Simulation summary

Calculations on MgSn5O6 (P4mm) (-1.5% biaxial strain in the (001) plane) with r2SCAN+rVV10 yield a calculated minimum direct energy gap of 1.558 eV. With PBEsol, we obtain for M'-lutetium tantalate (+3% biaxial strain in the (001) plane) a longest Lu bond length in the first coordination shell of 2.763 Å and an εzz (z normal to the (001) plane) of -1.661 %. With PET-OMat-S (machine-learned potential), we obtain for Ge3Hf3N8 (Pm) a volume per atom of 14.8 A^3/atom. Calculations on NbW2Mo3 (C2/m) (+0.8% biaxial strain in the (001) plane) with LDA yield a unit-cell edge length a of 10.02 Å, a cell length b of 3.162 Å, a c lattice constant of 6.258 Å, a density ρ of 13.26 g cm⁻³, a nearest-neighbor distance averaged over all atoms of 2.703 Å and a min. Mo–1NN distance of 2.679 Å.